First-principles data

Q: What does HSE06 give for monoclinic Ir2RhTe6 [C2/m]?
A: The electronic DOS in a window of about ±0.4 eV centered on the Fermi energy is 0.189 states/eV per atom.

Task: estimate the r2SCAN+SOC result for tetragonal CHfN4Zr4 [I4mm] (remark: doubtful).
Answer: electronic DOS in a window of about ±0.4 eV centered on the Fermi energy 0.273 states/eV per atom

Task: estimate the r2SCAN result for tetragonal Ni2Si4TiV [I4/mmm].
Answer: electronic DOS in a window of about ±0.4 eV centered on the Fermi energy 0.570 states/eV per atom

Q: What does HSE06 give for a Zn dopant on a Pd site (Zn_Pd) (site 4 of 4) in trigonal Pd7Pt4Rh [P-3m1] (dopant: Zn, 3.57%)?
A: The electronic DOS in a window of about ±0.4 eV centered on the Fermi energy is 1.132 states/eV per atom.